DFT results

| formula | space group | system | functional | mean atomic volume [Å^3/atom] |
|---|---|---|---|---|
| CoVSe4 | Cmmm | at 10 GPa | PET-MAD-S 1.6 (machine-learned potential) | 17.5 |
| ZrTiSi2 | Pmn2_1 | +1.6% biaxial strain in the (010) plane | PET-OMat-S (machine-learned potential) | 16.7 |
| WReSe4 | P-6m2 | - | PBE+D3(BJ) | 19.5 |
| GeSi3O8 | C2 | - | PBEsol | 14.8 |
| Ba3Sn2Te7 | I4/mmm | at 2 GPa | PBEsol | 34.3 |
| CrVSe4 | Imma | at 0.5 GPa | MACE-MPA-0 (machine-learned potential) | 21.0 |
| Cd2SSe | Pm | -0.5% uniaxial strain along [100] | Stillinger-Weber (force field) | 26.2 |
| Sn2S2SeTe | P3m1 | +1.5% biaxial strain in the (0001) plane | PBE+D3(BJ) | 25.7 |